1T-HfSe2 (P-3m1), -1.2% biaxial strain in the (0001) plane / r2SCAN+D3(BJ) (remark: without LO-TO splitting) / top zone-centre optical mode 228 cm^-1
β-AuSe (C2/m), +1.5% uniaxial strain along [001], other dimensions held / rVV10 (remark: without LO-TO splitting) / top zone-centre optical mode 206 cm^-1